[r²SCAN+rVV10] perovskite BaTiO3 with 1 Nd for Ba and 1 Al for Ti in 8 formula units, one quasi-random cell, stress-free, space group R3m (remark: not checked against measurements): effective coordination number (ECN) of neodymium = 10.3, largest deviation of Nd from its ideal lattice site = 0.29 Å, mean titanium–ligand distance = 1.963 Å, min. Ti bond length = 1.868 Å, effective coordination number (ECN) of titanium = 5.6, largest deviation of Ti from its ideal lattice site = 0.17 Å
[DD-PBE0 on HSE06 geometries] MgO (magnesium monoxide), Ti-vacancy pair (Ti(Mg)–V(Mg)), charge +2, spin 1, about C2v symmetry, nucleus: O with 6 Mg at 2.08 to 2.14 Å, 2.94 Å from the atom with the most spin, mean of 2 alike (remark: HSE06, which gave the structure, may spread the hole too far): isotropic ¹⁷O hyperfine constant A_iso = -1.24 MHz, uniaxial hyperfine constant b of the oxygen-17 nucleus (A∥ = a + 2b) = -2.28 MHz, quadrupolar coupling constant χ of oxygen-17 = -0.72 MHz, spin-up minus spin-down electron count in the atom's Voronoi cell = 0.024 electrons
[DFT (PBEsol)] 1L AgScP₂Se₆ (CuInP₂S₆ prototype), zero-polarization structure, full cell relaxation (remark: not checked against measurements; it has no polar well): total energy minus that of the polar form = 0.0 meV per 10-atom cell
[LAK on r²SCAN geometries] heavily cadmium-doped SiGe (F-43m, 1.5×10²¹ dopant atoms/cm³ on 6.25% of the germanium sites), ordered alloy, neutral dopants in a periodic supercell, undoped r2SCAN lattice parameters, without SOC (remark: not checked against measurements): hole Fermi energy E_v − E_F of the undoped host at equal hole density in the rigid-band approximation = 0.660 eV, Fermi-level DOS of the undoped crystal in the rigid-band approximation (RBA) at the same hole density p = 7.8e+21 per eV per cm³
[r²SCAN ΔSCF on r²SCAN+rVV10 geometries] amorphous InGaZnO₄ surface with OH at an areal density of 6.9 nm⁻², surface O atom (bonded to H and Ga, and to Hf of the adsorbate; 0.9 Å below the adsorbate-free surface's top heavy atom) beside intact adsorbed Hf(NEtMe)4, areal coverage of 0.43 per square nanometer (remark: its lab check passed, but had no case like this; one small patch, and a learned potential made the glass; the surface is metastable, as it has a lower form; at best metastable, as a reacted form is lower): O 1s core ionization energy (relative to the vacuum level of the surface with no adsorbate, calibrated using one experimental peak) = 536.24 eV, O 1s core-level shift with respect to the substrate line = 1.69 eV, initial-state contribution to the O 1s core-level shift relative to the substrate peak = 0.54 eV, O 1s core-level shift from the substrate line (final-state part only) = 1.15 eV
[hybrid DFT (HSE06)] diamond-cubic Ge in Fd-3m, interstitial Mn, at the measured lattice, charge +2, spin 5/2, about Td symmetry, nucleus: Mn with 10 Ge at 2.57 to 2.88 Å, part of the defect and with the most spin (remark: transition-metal guests' couplings missed their lab check; the orbital term is left out, and may be large): principal value of A(⁵⁵Mn) with the smallest absolute value = -89.0 MHz, ⁵⁵Mn principal hyperfine coupling constant of intermediate magnitude = -89.0 MHz, ⁵⁵Mn hyperfine matrix eigenvalue with the largest absolute value = -89.0 MHz, core-polarisation part of the ⁵⁵Mn Fermi contact term = -215 MHz
[DFT (r2SCAN)] InAlP₂ (P-4m2) doped with beryllium to 3.4×10²⁰ cm⁻³ (3.12% of the aluminum sites), ordered alloy, neutral dopants in a periodic supercell, undoped r2SCAN lattice parameters, without SOC (remark: not checked against measurements): hole Fermi energy (E_v − E_F) with the acceptors replaced by host atoms and their holes compensated by jellium = 0.151 eV
[LAK on r²SCAN geometries] amorphous indium-zinc oxide (1:3 In:Zn), Zn atom (bonded to 4 O; 2.84 Å from the defect) at an O vacancy with one H 2.5 Å away (charge -1; as H on metal; the missing O was bonded to 1 In and 3 Zn; the metals nearest to the vacant site are Zn at 1.5 Å, Zn at 1.7 Å, In at 2.1 Å, Zn at 2.1 Å and Zn at 3.1 Å) (remark: such values missed their lab check; a learned potential made the glass; it may ionize in a larger cell; metals trap two of the electrons, and in HSE06 such forms are almost never as stable as charge +1; the sign means little, as η is near 1): nuclear quadrupole coupling constant C_Q of ⁶⁷Zn = 18.3 MHz
[DFT (r2SCAN)] Ni atom inserted into amorphous ZrSiO₄, +2 charge state, Fermi level at the middle of the gap, averaged over supercells using the most stable site in each (remark: not checked against measurements; a learned potential made the glass): incorporation energy with respect to bulk Ni = 0.28 eV, solution energy relative to an isolated Ni atom = -4.31 eV
[DD-PBE0 on HSE06 geometries] beta-Si3N4 in P63/m, Re on Si's site, charge +1, spin 1, about Cs symmetry: integrated spin density summed over all N sites = 0.54 electrons, integrated spin density summed over all Re sites = 1.34 electrons, integrated spin density summed over all Si sites = 0.11 electrons
[DFT (r2SCAN)] amorphous indium-zinc oxide (1:5 In:Zn), O atom (bonded to 4 Zn at 1.95 to 2.11 Å), quenched structure 5, no defects (remark: such values missed their lab check; a learned potential made the glass): ¹⁷O NMR quadrupolar coupling parameter C_Q = 3.42 MHz, η_Q = 0.89
[DFT (r2SCAN)] an extra Ir atom in amorphous La2Si2O7, charge +1, mean over cells' lowest sites (remark: a learned potential made the glass): net Bader charge of Ir = 0.47 e, net spin magnetization = 0.0 μB